Compound	Space group	Theory	Remark	Site magnetic moment (max.) [μB]	Volume magnetization μ_0M [T]	Lowest energy among non-FM spin configurations, referenced to FM [meV per magnetic atom]
Cs2LiMnCl6	C2/m	r2SCAN+U+rVV10	the magnetic order is undecided	3.77	0.18	0.0